Calculated properties

compound & case & theory & remark & result \\
\hline
tetragonal germanium dioxide & vanadium-on-Ge substitution, charge state -1, spin S = 1, roughly D2h local symmetry & r2SCAN on HSE06 geometries & - & net spin on all the Ge atoms 0.05 electrons; net spin on all the O atoms 0.16 electrons; net spin on all the V atoms 1.79 electrons \\
germanium (Ge) & Zn at an interstitial site, experimental lattice constant, charge state +1, S = 1/2, approximately Td symmetry & HSE & probably depends on the cell's size & net spin on all the Ge atoms 0.75 electrons; net spin on all the Zn atoms 0.24 electrons \\